Cd on C's site in 3C-SiC (space group F-43m) (charge +1, 3 unpaired electrons) was studied in HSE06 (partly with r2SCAN force constants) + T-matrix (remark: not checked against measurements; the defect's scattering is probably a little low; a weak resonance can come from the cell's size; leaves out scattering by the defect's spin or reorientation; from a small supercell, whose images affect the defect strongly), where its frequency of resonant phonon scattering equals 2.7 THz.